DFT results

## Rb2NaIrBr6(10-10) surface (space group P-3m1), 12.7 Å slab
DFT-PBEsol results
conduction band minimum below the vacuum level: 3.03 eV

## PtSe(101) surface (space group P4_2/m), 9.6 Å slab
DFT-HSE06 results
conduction band minimum below the vacuum level: 4.86 eV

## Ca3InN3(001) surface (space group Cmcm), 12.5 Å slab
TM results
conduction band minimum below the vacuum level: 3.26 eV

## W2S3Se (space group Pc), 2D slab, number of layers: 2
DFT (LDA) results
remark: doubtful
conduction band minimum below the vacuum level: 3.51 eV